When CsMn(PO4)2 (C2/m) is calculated with r²SCAN+U, the energy above hull is 65 meV/atom and the density is 3.47 g/cm³.
We ran r2SCAN on GdSeS (P21/c) and found that its volume is 22.1 Å³/atom.
We ran r²SCAN+rVV10 on Rb3CePr2Se6 (C2/m) (remark: 4f levels left out) and found that its calculated band gap is 0.87 eV.
We ran r²SCAN+rVV10 on Ac2Ni2Se (R-3m) and found that its interband ε2 (3 eV) is 9.0 and its interband ε2 (5 eV) is 7.4.
When Mg2Pd3Cu (P-3m1) is calculated with r2SCAN, the states at the Fermi level is 0.29 per eV per atom.
We ran r2SCAN on Sc3Al4Si2 (P-62m) and found that its bulk modulus is 97 GPa.
When Ir2VGa (I4/mmm) is calculated with r2SCAN, the calculated band gap with spin-orbit coupling is 0.00 eV.
When LaPtCuGa2 (P4/nmm) is calculated with r2SCAN, the width of hyperbolic range is 0.00 eV and the mean interband ε2 from 800 to 2500 nm is 38.
We ran r²SCAN shifted to the HSE06 gap on Cs8Ga11Cl (R-3c) and found that its refractive index at 589 nm (across c) is 4.56 and its refractive index at 589 nm (along c) is 3.65.
When BaAu4In4 (P42/nmc) is calculated with r2SCAN, the unscreened plasma energy of free electrons is 4.77 eV, the least unscreened plasma energy over polarisations is 4.24 eV, the lowest plasmon is 9.81 eV, the plasmonic quality −ε1/ε2 at 633 nm is 0.51, the sunlight absorbed by an opaque piece is 29 % and the daylight through a 10 nm film is 23 %.
When MgCrF5 (C2/c) is calculated with r²SCAN+U, the magnetisation is 0.42 T.
We ran r²SCAN+U+rVV10 on nickel(II) diselenite (NiSe2O5) (C2/c) and found that its hole mass (at 10° from the normal to the bc plane) is 3.0 m_e, its hole mass (along b) is 5.3 m_e and its hole mass (at 10° from c) is 7.2 m_e.